* (CF4)(ClF) (R3m, No. 160): r2SCAN+rVV10 magnetic moment 0.00 μB/atom
* CaPbSe2 (calcium lead selenide) (R-3m, No. 166): rev-vdW-DF2 magnetic moment 0.00 μB/atom
* Zn3SbBr3 (Pm, No. 6): r2SCAN+rVV10 magnetic moment 0.00 μB/atom
* LaRe4Si2 (lanthanum rhenium silicide) (Cmmm, No. 65): r2SCAN magnetic moment 0.00 μB/atom